{"compound": "ordered ZnSe₀.₅S₀.₅", "space_group": "P3m1, no. 156", "method": "r²SCAN", "largest linear electro-optic coefficient [pm/V]": 2.23, "maximum electro-optic figure of merit n³r [pm/V]": 32.0, "max. EO figure of merit n³r/εr (εr parallel to the field) [pm/V]": 3.46}
{"compound": "NaGeNbO₅", "space_group": "P2₁/c, no. 14", "system": "at 300 K", "method": "r²SCAN", "phonon frequency at 50% of cumulative κ_lat (grain size 100 nm) [cm-1]": 63, "phonon frequency at 90% of cumulative κ_lat (grain size 100 nm) [cm-1]": 330}